Within r2SCAN, La5Au [P4/mmm] is found to have a real dielectric function ε_1(633 nm) of -8.4 and an imaginary part of the dielectric function at 633 nm of 22.
Within r2SCAN+rVV10, LiBaCeTe3 [Cmcm] is found to have a number of electrons in occupied 5p states per Ba atom of 6.0, a normalized first moment of the occupied Ba 5p projected density of states about the VBM of -13.72 eV, a number of electrons in occupied 5d states per Ce atom of 1.9, a number of electrons in occupied 4f states per Ce atom of 1.2, a normalized first moment of the occupied Ce 4f projected density of states about the VBM of -0.15 eV and a number of electrons in occupied 5s states per Te atom of 1.7.
Ca2PaIr2 [No. 15] was studied in r2SCAN, where its real dielectric function ε_1(633 nm) equals 5.4 and its imaginary part of the dielectric function at 633 nm equals 18.
Within r2SCAN, KZnInF6 [No. 163] is found to have an effective mass of electrons of 0.64 m₀.
MoFeNi6 [P4/mmm] was studied in r2SCAN, where its slope of ln(magnetic moment) vs. ln(volume) equals 0.72 and its bulk modulus (K) equals 228 GPa.
YbP [No. 225] was studied in r2SCAN, where its number of electrons in occupied 5d states per Yb atom equals 2.0, its number of electrons in occupied 4f states per Yb atom equals 13.4, its centroid of the occupied Yb 4f PDOS (E_F = 0) equals -0.95 eV, its number of electrons in occupied 3p states per P atom equals 3.7 and its centroid of the occupied P 3p PDOS (E_F = 0) equals -1.66 eV.
RaHfTeO6 [No. 163] was studied in r2SCAN shifted to the HSE06 gap, where its lowest photon energy with direct absorption coefficient α_dir ≥ 1 μm⁻¹ equals 5.03 eV, its computed optical absorption onset relative to E_g equals 0.60 eV, its lowest photon energy with direct absorption coefficient α_dir ≥ 10 μm⁻¹ equals 5.68 eV, its α_dir(589 nm) equals 0.00 per μm and its ideal PCE at 0.5 μm absorber thickness (direct transitions only) equals 0.0 %.
Within HSE06, TlCdBr2F [P21/m] is found to have a computed smallest direct band-gap energy E_g,dir of 4.26 eV, a computed SOC-corrected band gap of 4.10 eV and a computed lowest direct bandgap including spin-orbit interaction of 4.15 eV.
Ca2Cu(PO4)2 [No. 2] was studied in r2SCAN, where its electron effective mass along a direction 2° from [100] equals 7.0 m₀ and its effective electron mass at 16° to the b* axis equals 38 m₀.
Sc2MgP2 [No. 127] was studied in r2SCAN, where its mean net atomic charge of Sc from Bader analysis equals 1.56 e and its mean net atomic charge of P from Bader analysis equals -2.09 e.
Within r2SCAN, Ca2MgSnN [No. 123] is found to have an intraband plasma frequency of 3.35 eV, a root-mean-square Fermi velocity of 5.24 ×10⁵ m/s, a figure of merit ρ_0λ of 25.1 ×10⁻¹⁶ Ω m², a min. plasma freq. of 2.25 eV, a maximum plasma energy ħω_p of 4.85 eV and a resistivity × MFP along the best axis of 13.3 ×10⁻¹⁶ Ω m².
C14H14IN3O3S [No. 2] was studied in r2SCAN+rVV10 shifted to the HSE06 gap, where its lowest photon energy with direct absorption coefficient α_dir ≥ 1 μm⁻¹ equals 4.23 eV, its computed optical absorption onset relative to E_g equals 0.62 eV, its lowest photon energy with direct absorption coefficient α_dir ≥ 10 μm⁻¹ equals 4.34 eV, its α_dir(589 nm) equals 0.00 per μm and its ideal PCE at 0.5 μm absorber thickness (direct transitions only) equals 0.3 %.
AuSnTe [No. 198] was studied in r2SCAN+rVV10, where its DOS at E_F with SOC equals 0.35 per eV per atom.
Within r2SCAN shifted to the HSE06 gap, Rb2TeF6 [I4/m] is found to have a refractive index n (λ → ∞) of 1.54, an electronic dielectric constant of 2.38, a real part of the complex refractive index at 589 nm of 1.57, an optical anisotropy Δn in the long-wavelength limit of 0.005, a Δn(589 nm) of 0.006 and a ν_d of 30.
KN3O4 [No. 14] was studied in r2SCAN, where its VB1–VB2 splitting equals 0.00 eV.
SnGe4O9 [No. 5] was studied in HSE06, where its computed smallest direct band-gap energy E_g,dir equals 4.79 eV, its computed SOC-corrected band gap equals 4.63 eV and its computed lowest direct bandgap including spin-orbit interaction equals 4.76 eV.